{"formula": "diamond-cubic Ge", "sg": "Fd-3m", "case": "Sb on Ge's site next to a vacancy of Ge, at the measured lattice, charge 0, spin 1/2, about Cs symmetry, nucleus: Ge with 3 Ge at 2.45 Å and 1 Sb at 2.66 Å, 6.06 Å from the atom with the most spin", "xc": "PBEsol on HSE06 geometries", "remark": "another electronic state than HSE06's; the isotropic part lacks core polarization", "isotropic component of the germanium-73 hyperfine tensor [MHz]": -0.07, "⁷³Ge anisotropic hf coupling A_aniso (A∥ = A_iso + 2A_aniso) [MHz]": 0.21}